Calculated properties

formula; space group; system; method; remark; result; expt.
PtSSe; R-3m, #166; ultrathin sheet, 2 layers; rVV10; -; cleavage energy 0.55 J/m2; -
MgCdZn₃Te₅; R3m, #160; -; DFT-r2SCAN; -; calculated electronic band gap 1.46 eV; -
Ga2Se3; C2/m; sheet, 2 layers; PBEsol+D3(BJ); -; electron effective mass m* 0.20 m₀; -
Ge3C2; I-4m2; -; r2SCAN+SOC; -; density of states N(E) averaged over approximately E_F ± 0.4 eV 0.075 states/eV per atom; -
MgZr2In; P4/mmm; Sn substituting for In, 1 in 8; DFT (LDA); -; density of states N(E) averaged over approximately E_F ± 0.4 eV 0.834 states/eV per atom; -
SrTiP2O8; C2/c; Si substituting for P, 1 in 8; revPBE0; doubtful: the cell isn't fully relaxed; "calculated maximum bandgap in the neighbourhood of the Fermi energy 2.936 eV; calculated HOMO-LUMO energy gap ΔE_HL 2.936 eV; net spin magnetization integrated over the cell 1 μB; max. atomic spin moment m_s 0.727 μB"; undoped SrTiP2O8 (phase not stated): optical gap 3.6 eV (UV absorption edge, UV-Vis absorption)
SrCu2O3; Cmmm; F substituting for O (3-fold site), 8.33% F; HISS; -; density of states N(E) averaged over approximately E_F ± 0.4 eV 0.223 states/eV per atom; -
BaAu₂SiSe₄; I222, #23; -; PET-OMAD-S (machine-learned potential); -; K_0 33 GPa; -
Sb3TeSe; P2/m; -; DFT-r2SCAN; -; volume 30.6 Å3/atom; -
CaMgYZn(1 1 0); F-43m, #216; 10.4 Å film; DFT-r2SCAN; -; surface formation energy 0.84 J/m2; -
ScGaNb₂O₈; P-1, #2; -; HSE06+BSE; -; "E_B of the lowest-lying direct exciton 0.527 eV; E_X (lowest bright state) 4.413 eV; refractive index n at 589 nm with electron-hole interaction 2.339"; -
Na₂Mn₃Cl₈; R-3m, #166; I_Cl (3-fold site), 1 in 16; DFT-PBEsol; -; "net spin magnetization integrated over the cell 30 μB; max. atomic spin moment m_s 4.332 μB"; -
ScSbTe; Pnma; (010) surface, 8.1 Å film; BEEF-vdW; -; density of states N(E) averaged over approximately E_F ± 0.2 eV 0.214 states/eV per atom; -
HgCd3S4; Amm2; -; vdW-DF3-opt1; -; ΔE_f -0.57 eV/atom; -
Y₂Cu₄AlGe₃; C222, #21; Zn_Ge (5-fold site), 1 in 9; DFT-PBEsol; -; density of states N(E) averaged over approximately E_F ± 0.4 eV 0.337 states/eV per atom; -
PtNi₃; P6₃/mmc, #194; Mn_Ni, 1 in 18; HSE12s; doubtful: the cells may be in different spin or electronic states, so their differences needn't come from the stated change; "density of states N(E) averaged over approximately E_F ± 0.4 eV 0.292 states/eV per atom; spin polarisation near the Fermi level -45.06 %; net spin magnetization integrated over the cell 24.81 μB; max. atomic spin moment m_s 4.151 μB"; -
La₆PtSe₅(0 1 0); C2/m, #12; 19.1 Å film; r2SCAN+SOC; doubtful: it includes the strain energy of another functional's geometry; surface formation energy 0.85 J/m2; -
Mn2FeCoN4; I-4; -; PBEsol+DMFT; -; "largest paramagnetic-state d-shell local moment at long times 0.841 μB; largest equal-time local magnetic moment of any d shell 2.113 μB"; -
BaTiS₄; C2/c, #15; -; DFT-r2SCAN; doubtful; electron effective mass m* 2.59 m₀; -
Hf₂ZrN; Pnna, #52; -; BEEF-vdW; doubtful: it includes the strain energy of another functional's geometry; ΔE_f -0.91 eV/atom; -
Sn₅Ge₄Si₃; P3m1, #156; Bi_Si (next to 3 Ge and 1 Sn), 1 in 9; B1WC; doubtful; "net spin magnetization integrated over the cell 0.500 μB; max. atomic spin moment m_s 0.044 μB"; -
Ti₄C₃O; Cmmm, #65; B_C (site 2 of 2), 1 in 12; DFT-PBEsol; -; density of states N(E) averaged over approximately E_F ± 0.4 eV 0.314 states/eV per atom; -
Cs₂MnBr₆; Fm-3m, #225; -; EV93; -; electron effective mass m* 0.89 m₀; -
Ta₅WCN₅; Pm, #6; -; DFT-r2SCAN; -; "cell length a 5.225 Å; unit-cell edge length b 2.897 Å; c lattice constant 9.011 Å"; -
LaAuSTe; Pbcm; neutral Au vacancy, 32-atom cell, from the pure elements; r2SCAN+D3(BJ); -; E_f 0.55 eV; -
Ti₃Si₄C₇; R3m, #160; Al_Si (site 4 of 4), 25% Al; DFT-r2SCAN; -; "cell length a 3.182 Å; c lattice constant 56.43 Å; average distance from the dopant site to its 4 nearest neighbors 2.016 Å; volume change per atom 2.557 %"; -
BaCu₂P₂; P4/nmm, #129; -; DFT-PBEsol; -; "stiffness matrix element C33 128.8 GPa; stiffness matrix element C44 76.78 GPa; VRH Poisson's ratio 0.258; longitudinal acoustic velocity (polycrystalline average) 5.033 km/s; transverse wave speed c_T in a polycrystalline solid 2.877 km/s; Debye temperature from elastic wave velocities 367.0 K"; -
In3Ga4P4As3; R3m; -; DFT-HSE06; -; "calculated maximum bandgap in the neighbourhood of the Fermi energy 0.923 eV; calculated HOMO-LUMO energy gap ΔE_HL 0.923 eV"; -
MgCo2B2; I4/mmm; (100) surface, 6.9 Å film; AM05; doubtful: it includes the strain energy of another functional's geometry; surface formation energy 2.92 J/m2; -
Cu₂ZnAsS₄; I-42m, #121; Cl_S, 1 in 16; DFT-PBEsol; -; density of states N(E) averaged over approximately E_F ± 0.4 eV 0.273 states/eV per atom; -
Ti3TaRu2; P4/mmm; (110) surface, 6.5 Å film; DFT-r2SCAN; -; "nearest-neighbor distance averaged over all atoms 2.591 Å; film thickness (nucleus to nucleus) 4.451 Å; minimum interatomic distance 2.476 Å"; -
Cs₂In₂As₂S; -; thin (110)-oriented layer, about 12 Å thick (on the ordered crystal's own axes), with K for the outermost Cs; SCAN+rVV10; -; CBM depth below vacuum 2.63 eV; -